Calculated properties

Within PBEsol on HSE06 geometries, Mn_Ga-Li_i in wurtzite gallium nitride (charge 0, spin 5/2, about Cs symmetry, nucleus: Ga with 4 N at 1.90 to 1.96 Å, 3.09 Å from the atom with the most spin, mean of 2 alike) is found to have a ⁶⁹Ga nuclear quadrupole coupling eQV_zz/h of -9.69 MHz and a site spin magnetisation (Voronoi-cell integration) of 0.018 electrons.

Within PBEsol on HSE06 geometries, Se_O in β-gallium oxide (charge +3, spin 1/2, on the O site with 3 Ga at a mean 1.91 Å, about C1 symmetry, nucleus: Ga with 4 O at 1.81 to 1.89 Å, 3.1 Å from the atom with the most spin) (remark: this charge is never the stable one; the sign means little, as η is near 1) is found to have a ⁶⁹Ga nuclear quadrupole coupling eQV_zz/h of 14.3 MHz.